{"formula": "AlCoCl6", "sg": "C2/m", "xc": "optB88-vdW", "remark": "doubtful", "electron effective mass [m_0]": 5.66}
{"formula": "TiSiC2", "sg": "P-4m2", "xc": "HSE06", "electron effective mass [m_0]": 0.50}
{"formula": "Ag2MgGeS4", "sg": "I-42m", "xc": "TASK", "electron effective mass [m_0]": 0.34}
{"formula": "barium selenide", "sg": "P6_3/mmc", "xc": "mTASK", "electron effective mass [m_0]": 0.60}
{"formula": "LaNbO4", "sg": "I41/amd", "xc": "PBEsol", "electron effective mass [m_0]": 1.10}
{"formula": "carbon dioxide", "sg": "P4_2/mnm", "case": "at 4 GPa", "xc": "mBEEF", "electron effective mass [m_0]": 1.00}
{"formula": "Pt2ZrS4Se2", "sg": "P3m1", "xc": "LDA (VWN)", "remark": "doubtful: the gap is so narrow that the bands may be inverted", "electron effective mass [m_0]": 0.48}
{"formula": "GaSc2F9", "sg": "P-3m1", "case": "[0001] axis strained uniaxially by -2.4%", "xc": "PBEsol", "remark": "doubtful: two programs disagree under PBEsol", "electron effective mass [m_0]": 4.05}
{"formula": "AgY5Se8", "sg": "I-4", "xc": "PBEsol", "electron effective mass [m_0]": 0.72}
{"formula": "C8H6BrN", "sg": "P-1", "xc": "GLLB-SC", "electron effective mass [m_0]": 4.59}
{"formula": "1T-platinum disulfide", "xc": "optB88-vdW", "electron effective mass [m_0]": 0.28}
{"formula": "Ag2SrS2", "sg": "P-3m1", "xc": "PBEsol", "electron effective mass [m_0]": 0.14}
{"formula": "Ir2Cd2RbKCl12", "sg": "C2", "xc": "r²SCAN", "remark": "doubtful", "electron effective mass [m_0]": 4.27}
{"formula": "alpha-quartz germania", "xc": "PBEsol", "electron effective mass [m_0]": 0.40}
{"formula": "Ag2LuNaCl6", "sg": "R3", "case": "at 6 GPa", "xc": "r²SCAN", "electron effective mass [m_0]": 0.43}
{"formula": "Lu2Ba2O5", "sg": "Ima2", "xc": "PBEsol", "electron effective mass [m_0]": 0.47}